Calculated properties

The reaction O-GaEt2* + NH2 → O-GaEt(CH2CH2)* + NH3 (hydrogen abstraction by a radical; following O-H* + GaEt3 → O-GaEt2* + C2H6; the grafted Ga is bonded to one O and one OH of the surface) on α-cristobalite SiO2(101) with 4.9 single silanols per nm² (1.63 nm² cell) was studied in r2SCAN+rVV10, where its highest occupied orbital energy E<sub>HOMO</sub> of the unreacted slab (vacuum level at zero) equals -6.14 eV, its position of the initial slab's lowest empty electronic state relative to E<sub>vac</sub> equals -1.47 eV and its Δμ<sub>⊥</sub> per cell (TS minus unreacted surface, positive toward vacuum) equals 0.32 e Å.